First-principles data

Al2CS (I-42d)
functional: r2SCAN meta-GGA
bulk modulus B$_0$: 121 GPa

Be$_2$Ge$_2$AsP$_3$ (C2)
functional: r2SCAN meta-GGA
shear modulus: 68 GPa
elastic modulus: 161 GPa

Mg$_5$Se$_4$S (R-3m)
functional: r2SCAN+rVV10
enthalpy of formation: -1.51 eV atom⁻¹

rock-salt SrO (Fm-3m)
functional: HSE06 hybrid DFT
computed E$_g$: 4.79 eV
expt.: band gap = 5.77 eV

Ca$_2$Ba$_2$As$_2$O(001) surface (I4/mmm)
functional: r2SCAN meta-GGA
surface energy γ: 0.32 J/m^2

KPO3 (Pnma)
functional: HSE06 hybrid DFT
computed E$_g$: 6.80 eV

zinc-blende BeS
functional: r2SCAN meta-GGA
net spin moment: 0.00 Bohr magnetons per atom

Ti4Cu2O (Fd-3m)
functional: r2SCAN meta-GGA
bulk modulus B$_0$: 166 GPa

TbLi$_3$Te$_3$ (R-3)
functional: r2SCAN+rVV10
theoretical density: 4.87 g/cm^3
energy relative to competing phases: 31 meV per atom

Pt$_2$NiFe (P4/mmm)
functional: r2SCAN meta-GGA
shear modulus: 104 GPa
elastic modulus: 271 GPa

SnGa$_4$Sb$_2$Te (I-4)
functional: r2SCAN+rVV10
average volume per atom: 29.0 Å^3/atom

PdNiGe (P4/nmm)
functional: r2SCAN meta-GGA
theoretical density: 9.75 g/cm^3
energy relative to competing phases: -45 meV per atom
energy of cohesion: 4.64 eV atom⁻¹
total density of states (TDOS) at E$_F$: 0.16 per eV per atom
expt.: density = 9.74 g/cm³ (PbFCl type, X-ray density, X-ray diffraction)

ZnCd$_2$S$_3$ (Imm2)
functional: a photovoltaic cell's simulation (drift-diffusion, with HSE06's gap and AMSET on r2SCAN's bands)
photovoltaic efficiency η under lamplight: 7.6 %
PV cell fill factor in lamplight: 83 %
J$_{sc}$/P$_{in}$ under the lamp: 67 mA/W
open-circuit voltage under lamp illumination: 1.36 V

Rh$_4$Ca$_3$Ge$_{13}$ (Pm-3n)
functional: r2SCAN meta-GGA
enthalpy of formation: -0.43 eV atom⁻¹

CrIn$_2$S$_4$ (Imma)
functional: r2SCAN meta-GGA
theoretical density: 4.45 g/cm^3
energy relative to competing phases: 45 meV per atom
energy of cohesion: 3.68 eV atom⁻¹
total density of states (TDOS) at E$_F$: 0.08 per eV per atom
expt.: CrIn2S4 (spinel, Fd-3m): density = 4.58 g/cm³ (X-ray density)

Magnéli phase V$_6$O$_{11}$
functional: HSE06 hybrid DFT
computed E$_g$: 1.17 eV